Q: What does r2SCAN+rVV10 give for a gain peak (mostly the up-and-down vibration of H bonded to three Mo) in the infrared difference spectrum (after less before, reacting groups only, field normal to the surface, 20 cm-1 line width) of the step OH* → O* + H* (earlier: OH is adsorbed alone) on bare Mo(110) surface (1.1 nm² surface cell) (remark: not checked against measurements; the product may have lower forms)?
A: The ΔI_IR gained per cell (equal-height single line) is 1.1 km/mol.